Y2Ni2In (No. 71) / HISS / density of states N(E) averaged over approximately EF ± 0.2 eV: 0.455 states/eV per atom
MoCo3 (No. 59) / PBEsol+SOC / density of states N(E) averaged over approximately EF ± 0.2 eV: 0.925 states/eV per atom / highest spin magnetic moment among all atomic sites: 0.656 Bohr magnetons / highest atom-resolved orbital moment mL in absolute value: 0.030 Bohr magnetons
ordered In0.6Al0.4P0.8Sb0.2 (No. 160), +4.5% (0001) biaxial strain / optB86b-vdW / density of states N(E) averaged over approximately EF ± 0.2 eV: 0.034 states/eV per atom
titanium trialuminide (TiAl3) (No. 47) / LDA / density of states N(E) averaged over approximately EF ± 0.2 eV: 0.534 states/eV per atom
Sc2N (P63mc), +3.6% biaxial strain in the (11-20) plane, other dimensions held / LDA / density of states N(E) averaged over approximately EF ± 0.2 eV: 0.982 states/eV per atom / E(ε) − E(0): 30.20 meV atom⁻¹ / average of the two in-plane principal stresses (tension taken as positive): 7.931 GPa
LiRh2In (Fm-3m) / HSE06 / density of states N(E) averaged over approximately EF ± 0.2 eV: 0.448 states/eV per atom / average Fermi velocity: 8.000 10⁵ m/s
HfZrLi2 (P4mm) / r2SCAN / density of states N(E) averaged over approximately EF ± 0.2 eV: 0.531 states/eV per atom / average Fermi velocity: 3.171 10⁵ m/s
Tl3H2Br (No. 71), under 1.5 GPa pressure / PBEsol+D3(BJ) / density of states N(E) averaged over approximately EF ± 0.2 eV: 0.230 states/eV per atom
EuMg2Au (No. 63) / HSEsol / density of states N(E) averaged over approximately EF ± 0.2 eV: 0.428 states/eV per atom / DOS spin polarization near EF: 8.21 % / highest spin magnetic moment among all atomic sites: 6.978 Bohr magnetons
Ag2InSnSb2 (No. 160) / PBEsol / density of states N(E) averaged over approximately EF ± 0.2 eV: 0.429 states/eV per atom
Ta7Al (No. 65) / PBEsol (remark: doubtful: the average over energy may be far from the value at the Fermi level itself, and can even change the other way) / density of states N(E) averaged over approximately EF ± 0.2 eV: 1.098 states/eV per atom
V3W5 (No. 229), -1.5% (110) biaxial strain / r2SCAN / density of states N(E) averaged over approximately EF ± 0.2 eV: 0.525 states/eV per atom / E(ε) − E(0): 9.090 meV atom⁻¹ / average of the two in-plane principal stresses (tension taken as positive): -6.414 GPa